First-principles data

| Crystal | System | Method | Remark | Result |
|---|---|---|---|---|
| Sc_ad on free-standing ML 2H-MoSe₂ | - | rev-vdW-DF2 | the same atoms are lower as another defect; not checked against measurements | charge-neutral formation energy, hcp Sc reference 2.19 eV |
| transition state in the aqueous oxidation of the Si-Sb bond of SiH2(OH)-SbH2 (a cluster model of antimony-doped silicon) by ClO⁻ | 3 further explicit waters, etchant at 1 mol/L, one-step oxidation; at this point: Si-O forms, Sb-O forms, Si-Sb breaks and O-Cl breaks | B3LYP-D4/C-PCM | - | internuclear distance of the scissile Si–Sb bond to the leaving group 2.635 Å; absolute value of the imaginary frequency 130 cm-1; incipient Si–O bond length 2.142 Å; angle between the incoming and leaving groups at the reaction center 79 ° |